Q: What does RPBE//rev-vdW-DF2 give for the reaction Ir(Me-amd)(CO)2* + H* → Ir(CO)2* + HMe-amd* on Si-terminated IrSi(011) (axes b < a < c) (HMe-amd: N,N'-dimethylacetamidine, Me-amd: N,N'-dimethylacetamidinate)?
A: The transition-state energy relative to the separately adsorbed reactants is 0.43 eV.

Q: What does CCSD(T)//PBE0-D3(BJ) give for the gas-phase reaction TeI2 + NH3 → TeI(NH2) + HI (remark: not checked against measurements)?
A: The ΔH_298K for the reaction is 81.9 kJ/mol.

Q: What does HSE06 on r2SCAN geometries give for an O atom (bonded to 2 In and 2 Ga; 3.37 Å from the defect) at an O vacancy (charge 0; the missing O was bonded to 1 In and 2 Ga; nearest metals Ga at 1.6 Å, In at 1.6 Å, Ga at 2.7 Å, Ga at 3.0 Å and In at 3.2 Å) in a-InGaO (In:Ga = 1:1) (remark: such values missed their lab check; a learned potential made the glass)?
A: The ¹⁷O quadrupole coupling constant (C_Q) is 2.63 MHz.

Q: What does HSE give for hydrogen interstitial near the heterointerface of an amorphous HfO2 film on amorphous InGa3Zn2O8 (amorphous InGa3Zn2O8 layer, 0.6 Å away from interface 2, bonded to 1 oxygen when the charge is +1, and to 1 gallium and 1 hafnium when it is -1, Fermi level at the top of the valence band of amorphous InGa3Zn2O8, with respect to H2 molecules) (remark: one site in one model; not checked against measurements)?
A: The E^f (q = +1) is -3.03 eV, the E^f (q = 0) is 2.56 eV and the E^f (q = -1) is 3.65 eV.

Task: estimate the ωB97M-V//r2SCAN+rVV10 result for the ligand transfer O* + PCl3 → O-PCl2* + Cl*, which hands Cl to a top Hf atom (originally bonded to 5 O) on uncovered amorphous HfO2 surface (surface area of 1.19 nm² per cell) (remark: not checked against measurements; one patch of a glass that a learned potential made).
Answer: reaction energy with the separated reactants as the zero of energy -3.09 eV and energy of reaction at the most stable site found, referenced to the separated reactants -3.71 eV

Task: estimate the r2SCAN+rVV10 result for H2S adsorbed on OH-terminated Si(111), with one OH on each top Si atom (molecular adsorbate, areal density 0.87 nm⁻²) (remark: an idealized termination).
Answer: min. d(H···O), H-bond with the adsorbed molecule's S-H as the donor 2.04 angstrom and largest adsorption-induced change in S-H bond length 0.011 angstrom

Task: estimate the r2SCAN + Boltzmann transport with a constant mean free path result for B2 MgAu [Pm-3m] (r2SCAN structure) (remark: this method missed its lab check).
Answer: Hall carrier concentration n_H at 295 K (from the magnitude of the mean R_H) 16.9 ×10²² cm⁻³ and Hall mobility μ_H at 295 K per nanometer of mean free path 0.421 cm2/V·s

Q: What does r2SCAN+rVV10 give for polar orthorhombic (Pca21) Hf0.5Zr0.5O2 with Al on 6.25% of the cation sites and compensating vacancies on 1.56% of the O sites (stress-free, one quasi-random Hf15Zr15Al2O63 cell, lowest unconstrained path found for polarization reversal in 32 formula units) (remark: not checked against measurements)?
A: The energy barrier to polarisation reversal, ΔE_b is 30.4 meV per formula unit.

Task: estimate the HSE06 on r2SCAN geometries result for a Zn atom (bonded to 4 O; 2.51 Å from the defect) at interstitial H (charge +1; as a hydroxyl; nearest metals Zn at 2.5 Å, Zn at 2.5 Å, Zn at 2.5 Å, Zn at 2.9 Å and Ga at 2.9 Å) in a-GaZnO (Ga:Zn = 1:2) (remark: such values missed their lab check; a learned potential made the glass).
Answer: zinc-67 quadrupolar coupling C_Q 30.0 MHz

Task: estimate the HSE06//r2SCAN+rVV10 result for the rearranged hydroxylated (OH-terminated) hexagonal La2O3(0001) surface at an adsorbed HF coverage of 3.3 nm⁻² (surface area of 1.20 nm² per cell) (remark: a rebuilt layer, which a real surface needn't reach).
Answer: modification-induced vacuum level shift, measured against the potential deep inside the slab 0.38 eV

Q: What does LDA give for the monoclinic P21/c phase of ZrO2 with 3.12% of the O atoms removed for charge compensation and 12.5% of the cations replaced by Al, layer by layer, in adjacent cation planes normal to the b axis of the ferroelectric phase (supercell of Zr28Al4O62, σ_ij = 0 for all components) (remark: not checked against measurements)?
A: The short lattice constant of the pseudocubic cell is 5.072 angstrom, the second-longest pseudocubic lattice parameter is 5.104 angstrom and the longest pseudocubic axis is 5.262 angstrom.

Task: estimate the r2SCAN ΔSCF on r2SCAN+rVV10 geometries result for a C atom (bonded to H, 2 C and Ir, and to Ir of the surface) of intact adsorbed (1,3-cyclohexadiene)(methylcyclopentadienyl)iridium on Ir(111)-(2×2)-O (θ = 1/4, fcc sites) (at a coverage of 0.98/nm²) (remark: its lab check passed, but had no case like this).
Answer: C 1s core-level binding energy (CLBE, Fermi-level reference, aligned to one measured peak) 285.01 eV

Task: estimate the harmonic transition-state theory on r2SCAN+rVV10//rev-vdW-DF2 result for CH3CH(O)CHN(CH2)CH2(a) → CH3CHCHN(CH2)CH2(a) + O(a) on the Si-terminated (111) face of NiSi2 (remark: the same calculation in rev-vdW-DF2 missed its lab check on barriers; a lower minimum than the products' lies just after the saddle).
Answer: common logarithm of the rate constant of the back reaction in s⁻¹ per site, at 300 °C and unit coverages 4.2

Task: estimate the PBE0-D3(BJ)//ωB97X-D3(BJ) result for the removal of one hydrogen atom from an isolated RhHCl molecule to leave RhCl (remark: not checked against measurements).
Answer: bond dissociation energy D_0 2.45 eV

Q: What does RPBE ΔSCF on r2SCAN+rVV10 geometries give for a C atom (bonded to H, N and C, and to W of the surface; one of 2 alike) of intact adsorbed pyrrole on uncovered (110) face of tungsten (at a coverage of 0.88/nm²) (remark: its lab check passed, but had no case like this)?
A: The C 1s core-level binding energy (CLBE, Fermi-level reference, aligned to one measured peak) is 284.82 eV.

Task: estimate the r²SCAN result for MgAl2O4 [Fd-3m] (spinel structure).
Answer: Bader charge of Mg (on the site beside 4 O) 1.66 e, Bader charge of O (on the site beside 3 Al and 1 Mg) -1.67 e and Bader charge of Al (on the site beside 6 O) 2.51 e

Q: What does PBEsol on HSE06 geometries give for interstitial H (charge +1; 4.0 Å into the orthorhombic Hf0.5Zr0.5O2 from the interface; nearest its centre are H at 0.0 Å, O at 1.0 Å and O at 2.0 Å) in a stack of amorphous SiO2 with an orthorhombic Hf0.5Zr0.5O2(100) overlayer (remark: atoms' shifts narrowly missed their lab check; one small model of the interface; the alloy is an ordered stand-in)?
A: The initial-state O 1s XPS shift produced by the defect at a single atomic site 3.1 Å from its center is 0.11 eV, the initial-state O 1s XPS shift produced by the defect at a single atomic site 3.3 Å from its center is 0.14 eV and the initial-state O 1s XPS shift produced by the defect at a single atomic site 3.5 Å from its center is 0.19 eV.

Task: estimate the r²SCAN result for Pt_C in diamond (C) (remark: this charge state isn't settled).
Answer: QTAIM charge of the Pt atom with the defect in the -1 charge state 0.31 e

Q: What does ωB97M-V//ωB97X-D3(BJ) give for gaseous HfCl(NMe2)2 (name: chlorobis(dimethylamido)hafnium) (remark: not checked against measurements)?
A: The vertical IE is 6.15 eV, the adiabatic ionisation energy is 5.97 eV, the vertical electron affinity (VEA) is 0.33 eV, the adiabatic electron affinity EA_ad is 0.46 eV and the vertical detachment energy of the anion is 0.61 eV.

Q: What does rev-vdW-DF2 give for the dissociation of adsorbed NH3 into adsorbed NH2 and H on Mo/N-terminated β-Mo2N(001) (remark: not checked against measurements; the program warned about an electronic state)?
A: The ΔE_rxn (species adsorbed separately) is -0.25 eV.

Task: estimate the scalar-relativistic ωB97M-V result for a two-atom system of uncharged Ne and Cr in free space (spin treatment: unrestricted, state: lowest found) (remark: unlike r2SCAN's).
Answer: number of excess majority-spin electrons at a distance of 1.6 Å 4 and number of excess majority-spin electrons at a distance of 1.8 Å 4

Task: estimate the ωB97M-V/SMD//B3LYP-D4 result for the aqueous cleavage of the Si-O bond of Si(OH)F2-OSiH3 (a cluster model of SiO2) by HF with acetic acid (3 further explicit waters, etchant at 1 mol/L, its parts already together, associative path) (remark: this method missed its lab check).
Answer: complexation free energy at 25 °C (reactant complex minus separated reactants) 17.0 kJ/mol, ΔG‡(TS1) vs. separated reactants (Si–F formation, 25 °C) 37.4 kJ/mol, ΔG of the first intermediate (adduct) vs. separated reactants at 25 °C 3.6 kJ/mol, ΔG‡(TS2, H transfer) measured from the separated reactants at 25 °C 26.1 kJ/mol, Gibbs free energy of the second intermediate (adduct) relative to the separated reactants at 25 °C 24.1 kJ/mol and ΔG_PC relative to isolated reactants (T = 25 °C) 25.6 kJ/mol

Task: estimate the r2SCAN+rVV10 result for an inhibitor layer of aniline (bound by aniline → C6H6N* + ½ H2) on TiN(100) (clean surface) (surface cell area 1.78 nm², 0.6 molecules nm⁻²) (remark: its electronic state is in doubt).
Answer: average nitrogen–titanium distance for the bonds that attach the adsorbate to the surface 2.09 angstrom, average carbon–titanium distance for the bonds that attach the adsorbate to the surface 2.66 angstrom, average total Bader charge of the largest chemisorbed fragment of a molecule -0.68 e and change in the cell's dipole moment from the uninhibited surface (positive if its positive end points outward) -0.28 e Å

Q: What does harmonic transition-state theory on optB88-vdW//rev-vdW-DF2 give for C–H bond cleavage in adsorbed 1,3-cyclohexadiene to give cyclo[CH2CHCHCHCHCH]* and H* on Ru(0001) (chd: 1,3-cyclohexadiene) (remark: the same calculation in rev-vdW-DF2 missed its lab check on barriers)?
A: The log10 of the rate constant of the forward reaction in s⁻¹ at 200 °C is 13.0, the log10 of the rate constant of the forward reaction in s⁻¹ at 300 °C is 13.1, the log10 of the rate constant of the forward reaction in s⁻¹ at 400 °C is 13.1, the common logarithm of the rate constant of the back reaction in s⁻¹ per site, at 300 °C and unit coverages is 5.8 and the log10 of the reaction probability per gas-surface collision at 300 °C is 0.0.